First-principles data

V_Si near the polar-face nitrided SiO$_{2}$–4H-SiC interface, 1.3 Å into the 4H-SiC from interface 2, the C face, (000-1), of 4H-SiC against nitrided SiO2, at a site bonded to 2 C + 2 N by HSE06 hybrid DFT (remark: one site in one model; one charge is only metastable; this method missed its lab check) → vertical charge transition level (charge -4 to -3) above the valence-band maximum of 4H-SiC 3.55 eV, reorganisation energy released in charge state -3 after vertical charge transition from -4 0.67 eV, total mass-weighted displacement, -3/-4 1.5 amu^½ Å